EAM (force field) predicts that Ta5Pt (C2/m) (remark: without LO-TO splitting) has a maximum zone-center phonon frequency (no LO-TO splitting) of 163 cm^-1.

MACE-MPA-0+D3(BJ) (machine-learned potential) predicts that Ag2ZnSnS4 (I-42m) has a formation energy per atom of -0.43 eV per atom.

PBEsol predicts that the Hf_Zr defect (site 2 of 2) in CaZr3N4 (P63/mmc) (1 in 18) has a substitution energy of -0.07 eV.

r2SCAN gives the Vac_Mg (q = 0) defect (next to 10 Mg and 2 Nb) in Mg14NbCu (P-6m2) (48-atom cell) an average outward displacement of the defect's nearest neighbors of -0.047 Å and a max. displacement of host atoms of 0.175 Å.

r2SCAN+D3(BJ) gives HfZr3S6Se2 (P1) a length of lattice vector a of 3.689 Å, a lattice constant b of 6.384 Å and a cell parameter along the c axis of 12.47 Å.

MACE-MPA-0 (machine-learned potential) predicts that the Ba_i (q = 0) defect in BaInTeO6 (P312) (27-atom cell, from the pure elements) has an E_f of -6.68 eV.

rVV10 gives a neutral Te-on-S antisite (site 1 of 2) in Hf3S5Te (P31m) (27-atom cell, from the pure elements) an E_f of 1.58 eV.

PBEsol predicts that the Vac_W (q = 0) defect in TaWMo5 (I4mm) (35-atom cell) has an average DOS within approximately ±0.4 eV of the Fermi level of 0.609 states/eV per atom.

r2SCAN gives the Mn_Ta defect in double perovskite strontium aluminum tantalate (Fm-3m) (1 in 4) a length of lattice vector a of 7.751 Å, an avg. dopant–NN distance (6 neighbors) of 1.920 Å and a per-atom volume change ΔV/V0 of -1.651 %.

HSE06 predicts that Ti7TaC4 (R3m) has an average DOS within approximately ±0.4 eV of the Fermi level of 0.396 states/eV per atom.

TASK predicts that a (11-20)-oriented surface of Hf2ZrN2 (R3m) (11.2 Å film) has an average DOS within approximately ±0.2 eV of the Fermi level of 0.397 states/eV per atom.

r2SCAN predicts that Cd substituting for Cr in TaCr2 (Fd-3m) (1 in 16) has a length of lattice vector a of 6.938 Å, an avg. dopant–NN distance (6 neighbors) of 2.604 Å and a per-atom volume change ΔV/V0 of 2.420 %.

MACE-MPA-0 (machine-learned potential) gives a neutral Sr vacancy (14-fold site) in Sr5Ga2Sb (Fmmm) (32-atom cell, from the pure elements) an E_f of 0.77 eV.

PET-MAD-S 1.6 (machine-learned potential) predicts that a (10-10)-oriented surface of Sn3Sb2Se6 (P-31m) (12.1 Å film) (remark: doubtful: the cell's symmetry or starting geometry may have kept it from a lower structure) has a surface energy γ of 0.42 J/m².

r2SCAN+rVV10 predicts that the Pd_Cu defect (site 3 of 5) in LaCu10In (Pmmm) (1 in 20) has a substitution energy of -0.69 eV.

PBEsol predicts that a neutral Ti vacancy in TiMo2Si2C5 (R3m) (40-atom cell, from the pure elements) has an E_f of 5.22 eV.

PBEsol predicts that the Pb_Tl defect in MgTl2CoF6 (Fm-3m) (1 in 6) has an average DOS within approximately ±0.4 eV of the Fermi level of 0.351 states/eV per atom, a spin polarization near the Fermi level of -99.99 %, a total spin moment per cell of 8 Bohr magnetons and a largest on-site spin moment of 2.398 Bohr magnetons.

PBEsol+DMFT gives a (100)-oriented surface of CaRuIrSi2 (I-4m2) (4.1 Å film) a calculated Eg of 0.00 eV.

PBEsol predicts that TiAlBr5Cl (P1) has an average volume per atom of 24.4 Å3/atom.

HSE03 predicts that Ba2SrWO6 (C2/m) has a calculated largest spacing between adjacent energy levels near the Fermi level of 4.089 eV and a calculated ε(lowest unoccupied) − ε(highest occupied) of 4.089 eV.

HSE06 predicts that a (10-10) film of La2PdAl6 (about 10 Å thick (on the ordered crystal's own axes), with In for the outermost Al) has a vacuum work function of 3.34 eV.

DD-r2SCANH gives the Vac_Mn (q = 0) defect in Mg2MnSe3 (Cm) (30-atom cell) (remark: not the ground state) a calculated largest spacing between adjacent energy levels near the Fermi level of 2.489 eV, a total spin moment per cell of 18 Bohr magnetons and a largest on-site spin moment of 4.495 Bohr magnetons.

WC gives the Sb_Pb defect (site 1 of 2) in MgPb4S5 (C2/m) (1 in 12) (remark: doubtful: it includes the strain energy of another functional's geometry) a substitution energy of 1.28 eV.

r2SCAN predicts that the (010) surface of CsVCl6 (C2/m) (10.3 Å film) has a surface energy γ of 0.06 J/m².

WC predicts that zincblende magnesium selenide has an electron band mass of 0.18 mₑ.

HSE06 predicts that U2MoWN8 (I4/mmm) has an average DOS within approximately ±0.4 eV of the Fermi level of 0.230 states/eV per atom.

r2SCAN gives the Ba_Mg (q = 0) defect in Ba2SrMgO (P4/mmm) (30-atom cell, from the pure elements) an E_f of 1.54 eV.

MS-B86bl gives Zr8CN2 (C2/m) a calculated Eg of 0.00 eV.

PBEsol gives P substituting for S (site 4 of 8) in CdZnS2 (Pm) (1 in 16) (remark: doubtful: the moment doesn't fit the electron count, so bands are partly filled on this k-mesh) a total spin moment per cell of 0.558 Bohr magnetons and a largest on-site spin moment of 0.131 Bohr magnetons.

r2SCAN gives a (11-20)-oriented surface of PdAuNiSn2 (P3m1) (8.7 Å film) a vacuum work function of 4.61 eV.

PBEsol gives a (100)-oriented surface of IrCoNi2Al4 (I4mm) (8.0 Å film) a surface energy γ of 1.98 J/m².

HISS gives Pb substituting for As in LaPtAs (P63/mmc) (1 in 12) an average DOS within approximately ±0.4 eV of the Fermi level of 0.152 states/eV per atom.